Calculated properties

1. rhombohedral In2Pd4MgY (space group #166): r2SCAN meta-GGA mean Bader basin volume (Y) 13.9 Å³, mean Bader basin volume (Mg) 5.7 Å³, mean Bader basin volume (Pd) 21.8 Å³, mean Bader basin volume (In) 18.4 Å³
2. rhombohedral RbNaB2F8 (space group #166): r2SCAN shifted to the HSE06 gap refractive index at long wavelengths 1.36, electronic permittivity 1.84, refractive index at 589 nm 1.36, birefringence at long wavelengths 0.001, birefringence at 589 nm 0.001, Abbe number 150
3. RbHgI3·H2O (space group Cc): r2SCAN+rVV10 quadrupole coupling size (O) 9.52 MHz, highest NQR line (O) 2.61 MHz
4. tetragonal Fe4NbTi3 (space group #123): r2SCAN meta-GGA (remark: metallic, and in good metals electrons carry most of the heat) bulk over shear modulus 1.75, longitudinal sound speed 5.32 km/s, transverse sound speed 3.03 km/s, mean sound speed 3.37 km/s, Debye temperature 418 K, minimum lattice thermal conductivity 1.1 W/(m K)